* freestanding HfO₂ thin film with (111) surfaces and 5 cation layers derived from the cubic P4̄3m structure, H₂O uptake: 4 per 44 Å² per face: r2SCAN+rVV10 (remark: not checked against measurements; the film left that phase as it relaxed, and what it became depends on the search; some molecules are loosely bound and turn easily; sensitive to the arrangement of H) average bond length of 3-fold cation-coordinated OH at the termination with the lower vacuum level 2.28 angstrom, average Bader charge of OH bonded to 3 cations on the surface with the lower vacuum level -0.69 e, average Bader charge of H₂O bonded to 1 cation on the surface with the lower vacuum level -0.02 e